DFT results

Within PET-OMAD-S (machine-learned potential), cubic AuGaScY (P4̄3m) ((001) in-plane biaxial strain of -1.6%) is found to have a strain energy of 2.303 meV atom⁻¹ and an average of the two in-plane principal stresses (tension taken as positive) of -1.110 GPa.

Within MACE-MPA-0 (machine-learned potential), zinc-blende CuCl (F-43m) (+2% uniaxial strain along [001]) is found to have a strain energy of 0.416 meV atom⁻¹ and a uniaxial tensile stress (negative in compression) of 0.341 GPa.

Ba2ZrTiO6 (P4/mmm) (-1.5% uniaxial strain along [110]) was studied in r²SCAN, where its strain energy equals 2.818 meV atom⁻¹ and its uniaxial tensile stress (negative in compression) equals -4.087 GPa.

Within PBE, In3Ga3P5As (P3m1) (+4.5% shear strain between [1-100] and [0001]) is found to have a strain energy of 4.658 meV atom⁻¹ and a shear stress component of 1.360 GPa.

rhombohedral Bi₂Ge₂Te₅ (R3m) ((0001) in-plane biaxial strain of +1.5%) was studied in rev-vdW-DF2, where its strain energy equals 2.719 meV atom⁻¹ and its average of the two in-plane principal stresses (tension taken as positive) equals 1.014 GPa.

PdPt2Te3 (Cmc21) (-1% biaxial strain in the (001) plane) was studied in PET-OMat-S (machine-learned potential), where its strain energy equals 1.869 meV atom⁻¹ and its average of the two in-plane principal stresses (tension taken as positive) equals -1.330 GPa.

Within PET-MAD-S 1.6 (machine-learned potential), trigonal F₃Lu (P3̄m1) ((0001) in-plane biaxial strain of +1.2%) is found to have a strain energy of 2.576 meV atom⁻¹ and an average of the two in-plane principal stresses (tension taken as positive) of 2.435 GPa.

Within PBEsol, rhombohedral MgO₂Zn (R3̄m) (-3% [0001] uniaxial strain, lateral dimensions fixed) is found to have a strain energy of 9.116 meV atom⁻¹ and a uniaxial tensile stress (negative in compression) of -9.959 GPa.

monoclinic InN₅Sc₄ (C2/m) ((001) in-plane biaxial strain of -1.6%) was studied in PBE (remark: doubtful), where its strain energy equals 8.203 meV atom⁻¹.

Within PBE, monoclinic GaIn₂N₃ (Cm) (under uniaxial strain of +1.2% in the [001] direction) is found to have a strain energy of 1.030 meV atom⁻¹ and a uniaxial tensile stress (negative in compression) of 1.907 GPa.

orthorhombic In₄SSeTe₂ (Fmm2) ((010) in-plane biaxial strain of +2%) was studied in PBEsol, where its strain energy equals 3.717 meV atom⁻¹ and its average of the two in-plane principal stresses (tension taken as positive) equals 1.166 GPa.

cubic H₃La (Fm3̄m) (under uniaxial strain of +1% in the [110] direction) was studied in PBEsol, where its strain energy equals 0.073 meV atom⁻¹ and its uniaxial tensile stress (negative in compression) equals 0.550 GPa.

rhombohedral Al₃N₇Sc₄ (R3̄m) ((0001) in-plane biaxial strain of -1.5%) was studied in PET-MAD-S 1.6 (machine-learned potential), where its strain energy equals 7.895 meV atom⁻¹ and its average of the two in-plane principal stresses (tension taken as positive) equals -8.695 GPa.

cubic CdGa₄MgO₈ (F4̄3m) (under uniaxial strain of +1% in the [110] direction) was studied in PBEsol, where its strain energy equals 0.557 meV atom⁻¹ and its uniaxial tensile stress (negative in compression) equals 1.761 GPa.

zinc-blende InSb (F-43m) (+0.5% uniaxial strain along [111]) was studied in PBE+D3, where its strain energy equals 0.166 meV atom⁻¹ and its uniaxial tensile stress (negative in compression) equals 0.313 GPa.

Within CHGNet 0.3.0 (machine-learned potential), orthorhombic MoRu₁₁ (Pmm2) (under uniaxial strain of +3% in the [100] direction) is found to have a strain energy of 5.610 meV atom⁻¹ and a uniaxial tensile stress (negative in compression) of 3.791 GPa.

Within MACE-MPA-0+D3(BJ) (machine-learned potential), monoclinic S₃Sb₄Te₃ (C2/m) ((100) in-plane biaxial strain of +0.75%) is found to have a strain energy of 0.576 meV atom⁻¹ and an average of the two in-plane principal stresses (tension taken as positive) of 0.422 GPa.

trigonal Ba₂S₆VZr (P3̄m1) ((112̄0) in-plane biaxial strain of +0.75%) was studied in CHGNet 0.3.0 (machine-learned potential), where its strain energy equals 0.428 meV atom⁻¹ and its average of the two in-plane principal stresses (tension taken as positive) equals 0.350 GPa.

monoclinic AlAs₇In₆ (Cm) (under uniaxial strain of +0.8% in the [100] direction) was studied in MACE-MPA-0 (machine-learned potential), where its strain energy equals 0.221 meV atom⁻¹ and its uniaxial tensile stress (negative in compression) equals 0.308 GPa.

monoclinic Ga₃InO₆ (Cm) (under uniaxial strain of +2.25% in the [010] direction) was studied in SevenNet-0 (machine-learned potential), where its strain energy equals 3.601 meV atom⁻¹ and its uniaxial tensile stress (negative in compression) equals 4.274 GPa.

Within LDA, tetragonal BaSe₃ (P4̄2₁m) (under uniaxial strain of -3% in the [100] direction) is found to have a strain energy of 3.404 meV atom⁻¹ and a uniaxial tensile stress (negative in compression) of -1.346 GPa.

Si2CGe (P3m1) (-0.5% biaxial strain in the (0001) plane) was studied in PET-OMAD-S (machine-learned potential), where its strain energy equals 0.336 meV atom⁻¹ and its average of the two in-plane principal stresses (tension taken as positive) equals -0.706 GPa.

orthorhombic Ge₂MoSi₂W (Cmmm) (+0.75% shear deformation between [100] and [010]) was studied in PET-OMAD-S (machine-learned potential), where its strain energy equals 0.342 meV atom⁻¹ and its shear stress component equals 1.073 GPa.

Within rigid-ion Morse (force field), GeSi3O8 (P2/m) (-2% biaxial strain in the (010) plane) is found to have a strain energy of 10.00 meV atom⁻¹ and an average of the two in-plane principal stresses (tension taken as positive) of -9.726 GPa.